DFT results

## Pb3Ge3S2Se2Te2 (space group Cm)
optB86b-vdW results
atomic volume: 27 Å3/atom